According to Boltzmann equation in the hybrid HSE06, Na2InAlTe4 (I-4) has an off-diagonal fraction κOD/κL at room temperature from phonon Boltzmann transport at the HSE06 level of 9.00 %, a max-to-min anisotropy ratio of the phonon thermal conductivity at room temperature from HSE06 BTE calculations of 1.05, a phonon thermal conductivity κph in the direction where it is lowest, from the Boltzmann equation with HSE06 at room temperature of 0.92 W m-1 K-1, an avg. phonon linewidth/frequency (300 K, BTE, HSE06) of 3.90 % and an average lattice thermal conductivity at room temperature (HSE06) of 0.952 W m-1 K-1.
According to Boltzmann equation in the hybrid HSE06, molybdenum(IV) oxide (MoO2) (Pnma) has an off-diagonal fraction κOD/κL at room temperature from phonon Boltzmann transport at the HSE06 level of 1.83 %, a max-to-min anisotropy ratio of the phonon thermal conductivity at room temperature from HSE06 BTE calculations of 1.63, a phonon thermal conductivity κph in the direction where it is lowest, from the Boltzmann equation with HSE06 at room temperature of 16.82 W m-1 K-1, a mean phonon Γ/ω (HSE06, 300 K) of 0.6 % and an average lattice thermal conductivity at room temperature (HSE06) of 22.29 W m-1 K-1.
At the Boltzmann equation in the hybrid HSE06 level, matlockite-type strontium bromide fluoride shows an off-diagonal fraction κOD/κL at room temperature from phonon Boltzmann transport at the HSE06 level of 7.77 %, a max-to-min anisotropy ratio of the phonon thermal conductivity at room temperature from HSE06 BTE calculations of 2.04, a phonon thermal conductivity κph in the direction where it is lowest, from the Boltzmann equation with HSE06 at room temperature of 1.25 W m-1 K-1, an avg. phonon linewidth/frequency (300 K, BTE, HSE06) of 3.83 %, a direction-averaged lattice thermal conductivity κ_lat at room temperature from the HSE06 phonon BTE of 2.12 W m-1 K-1 and an isotropically averaged κph for 20 nm grains at room temperature at the HSE06 level of 1.48 W m-1 K-1.
At the Boltzmann equation in the hybrid HSE06 level, manganese(II) metasilicate (MnSiO3) (C2/c) shows an off-diagonal fraction κOD/κL at room temperature from phonon Boltzmann transport at the HSE06 level of 21.29 % and a mean phonon Γ/ω (HSE06, 300 K) of 3.5 %.